DFT results

At the PET-OMat-S (machine-learned potential) level, the Co<sub>5</sub>CuPt<sub>6</sub>(010) surface (space group Cmmm, no. 65) (17.1 Å film) shows a surface energy γ of 2.23 J/m².
At the r2SCAN level, ClCs<sub>2</sub>I<sub>5</sub>Nb (space group I4mm, no. 107) shows an a-axis length of 8.274 Å and a lattice parameter c of 11.25 Å.
According to PBEsol, MoN<sub>3</sub>Zr<sub>2</sub> (space group P2<sub>1</sub>/m, no. 11) has a v<sub>t</sub> (polycrystal) of 4.252 km s⁻¹ and an elastic-constant Debye temperature T<sub>D</sub> of 632.8 K.
At the rev-vdW-DF2 level, a slab model of the (110) surface of Ca<sub>2</sub>YZn<sub>3</sub> (about 8 Å thick) shows a work function Φ of 3.45 eV.
At the PBEsol level, the AlO<sub>4</sub>W(010) surface (space group Cmmm, no. 65) (6.6 Å film) shows a DOS near E<sub>F</sub> (about ±0.2 eV) of 0.450 states/eV per atom.
At the r2SCAN level, a neutral Ta vacancy (next to 7 Al, 5 Cu and 4 Ta) in Ta3WCu4Al4 (space group Cm) (36-atom cell) shows a DOS near E<sub>F</sub> (about ±0.4 eV) of 0.423 states/eV per atom.
According to r2SCAN+D3(BJ), a 2D slab of CS<sub>2</sub>V<sub>2</sub> (space group P-3m1, no. 164) (1 layer) has an average nearest-neighbor distance ⟨d<sub>NN</sub>⟩ of 2.181 Å, a thickness t measured between outermost atomic centres of 5.297 Å and an a-axis length of 3.045 Å.
According to HSEsol+SOC, the AuGaZr(110) surface (space group Pnma, no. 62) (5.2 Å film) has a calculated electronic band gap of 0.00 eV.
According to LDA, the BiHfSbZr(11-20) surface (space group P-3m1, no. 164) (6.2 Å film) (remark: doubtful: it includes the strain energy of another functional's geometry) has a surface energy γ of 1.42 J/m².
At the PET-MAD-S 1.6 (machine-learned potential) level, the neutral Cu vacancy (VCu) in Cu<sub>2</sub>HfSc<sub>3</sub> (space group P4/mmm, no. 123) (24-atom cell, from the pure elements) shows a formation energy of 1.17 eV.
According to HSE12, the (001) surface of SrY2F8 (space group C2) (15.4 Å film) has a calculated minimum direct band gap of 8.982 eV.
At the SevenNet-0 (machine-learned potential) level, Ge at the Sb position (GeSb) in BiSb<sub>2</sub>Sc<sub>4</sub> (space group I-42d, no. 122) (1 in 8) shows an energy of substitution of 0.05 eV.